First-principles data

formula & symmetry & functional & remark & result \\
\hline
Mo2Co & I4/mcm & PET-OMat-S (machine-learned potential) & without LO-TO splitting & highest zone-center phonon frequency 342 cm⁻¹ \\
hexagonal Cu6AuSn & P-6m2, No. 187 & LAK & - & density of states within about 0.2 eV of the Fermi level 0.303 states/eV per atom \\